Calculations on BeCd$_4$Se$_2$Te$_3$ (010) in Cm, no. 8 (6.5 Å thin film) with PBEsol+D3 yield an ionisation energy of 5.52 eV.
Calculations on ordered CdAs$_{0.5}$P$_{1.5}$ in C2, no. 5 with PBEsol yield an electron effective mass of 0.28 m_0.
Calculations on TiVSi$_4$ in F222, no. 22 with PET-OMAD-S (machine-learned potential) yield an atomic volume of 13.1 Å3/atom.
Calculations on ZrCo$_6$Si$_6$ in P6/mmm, no. 191 with PET-OMat-S (machine-learned potential) yield a bulk modulus B of 202 GPa.
With PBE, we obtain for the (001) surface of PdSi in P4/nmm (20.1 Å film) (remark: doubtful) a near-Fermi-level density of states (DOS, window half-width ≈ 0.2 eV) of 0.274 states/eV per atom.
With PBEsol, we obtain for ordered AlAs$_{0.75}$P$_{0.25}$ in P$\bar{4}$3m, no. 215 a lattice parameter along the a axis of 5.625 Å, a calculated density of 3.393 g cm⁻³, an average nearest-neighbor distance of 2.414 Å and a mean bond length at the As site for 4-fold coordination of 2.451 Å.
Calculations on a substitutional Ga atom in germanium in Ia$\bar{3}$, no. 206 (site fraction 1/32) with LDA yield a ΔE$_{sub}$ of -0.07 eV.
Calculations on a B dopant on a Si site (site 2 of 5) in ordered Si$_{2.5}$Ge$_{0.5}$N$_4$ in Cc, no. 9 (site fraction 1/10) with r2SCAN yield a net μ$_{spin}$ per cell of 1 Bohr magnetons and a highest spin magnetic moment among all atomic sites of 0.354 Bohr magnetons.
With PBEsol, we obtain for HfZr4 in P-6m2 an elastic stiffness constant C$_{33}$ of 190.5 GPa, an elastic stiffness constant C$_{44}$ of 31.90 GPa and a Poisson's ratio (Voigt–Reuss–Hill average) of 0.323.
Calculations on hexagonal gadolinia (0001) in P$\bar{3}$m1, no. 164 (11.7 Å thin film) with r2SCAN yield a net magnetic moment μ of 2.80 μ_B/atom.
With LDA, we obtain for Mn$_3$Sn (0001) in P6$_3$/mmc, no. 194 (6.5 Å thin film) a vacuum work function of 4.23 eV.
Calculations on SnGe$_2$ (10$\bar{1}$1) in P$\bar{3}$m1, no. 164 (3.4 Å thick hydrogen-passivated film) with PBEsol yield an EA of 4.08 eV.